At the DD-r2SCAN level, S on C's site in 4H-SiC in P63mc (on the hexagonal site of C, net spin 1 μB at charge +1 and 0 μB at charge 0) (remark: such values missed their lab check) shows an emission width at 0 K (hole capture at charge 0) of 0.51 eV.